Q: What does r²SCAN+rVV10 give for ZrO2 in the monoclinic P21/c phase, V substituting on 3.12% of cation sites and N on 1.56% of anion sites (relaxed lattice parameters and positions (zero stress), one Zr31VO63N SQS, no configurational averaging)?
A: The mean Bader charge of V is 2.17 e, the mean Bader charge of Zr is 2.68 e, the mean Bader charge of O is -1.34 e and the mean Bader charge of N is -1.13 e.